Simulation summary

Ni2SiTe4 (space group C2/m) was studied in r2SCAN+rVV10, where its ρ equals 6.83 g cm⁻³, its decomposition energy ΔE<sub>d</sub> (compound minus competing phases) equals 226 meV per atom, its cohesive energy equals 3.54 eV per atom and its N(E<sub>F</sub>) equals 0.51 per eV per atom.

Within r2SCAN+U, CuNiHfO4 (space group P-1) is found to have a calculated energy band gap of 0.67 eV.

YRhZnSi (space group Pnma) was studied in r2SCAN, where its atomic volume equals 17.2 Å³/atom.

AlPO<sub>4</sub>-34 was studied in r2SCAN+rVV10, where its formation enthalpy equals -2.84 eV per atom. Experiment gives AlPO4 (phase not stated) a formation enthalpy of -1733.8 kJ/mol (single crystal, 298 K).

Pd<sub>8</sub>Si (space group Cmcm) was studied in r2SCAN, where its formation enthalpy equals -0.28 eV per atom.

In<sub>2</sub>Sn<sub>2</sub>S<sub>5</sub> (space group C2/m) was studied in r2SCAN+rVV10, where its formation enthalpy equals -0.57 eV per atom.

a (20-21)-oriented Nb<sub>3</sub>Mn<sub>3</sub>BeSi<sub>2</sub> surface (space group P-62m) was studied in r2SCAN, where its γ<sub>surf</sub> equals 2.43 J m-2.

Within r2SCAN, Fe<sub>4</sub>Al<sub>5</sub> (space group I4/mmm) is found to have a formation enthalpy of -0.17 eV per atom.

Within r2SCAN, a (10-14)-oriented Mn<sub>5</sub>Rh<sub>4</sub>Pt surface (space group R-3m) is found to have a γ<sub>surf</sub> of 2.30 J m-2.

(O<sub>2</sub>)Al<sub>2</sub>F<sub>8</sub> (space group Immm) was studied in r2SCAN+rVV10, where its ρ equals 3.19 g cm⁻³, its decomposition energy ΔE<sub>d</sub> (compound minus competing phases) equals 128 meV per atom and its cohesive energy equals 4.21 eV per atom.

Within r2SCAN, ZnMnO<sub>2</sub> (space group I-42d) is found to have a calculated minimum direct band gap of 0.76 eV.

Ir<sub>2</sub>OS<sub>3</sub> (space group R3m) was studied in r2SCAN+rVV10, where its formation enthalpy equals -0.45 eV per atom.